First-principles data

## isolated Ni(ads) on biaxially strained Cu(111) (ε = −3%, compressive)
r2SCAN+rVV10 results
remark: functionals disagree on its spin
shortest distance to an Cu atom at the transition state of the lowest-barrier hop: 2.29 angstrom
Δz from the clean surface's topmost atom, at the saddle point of the hop with the lowest activation energy: 1.80 angstrom
atoms-in-molecules (AIM) charge at the saddle point of the minimum-barrier hop: 0.14 e
abs(μ_spin) on the adatom (Hirshfeld, easiest-hop saddle): 1.06 μ_B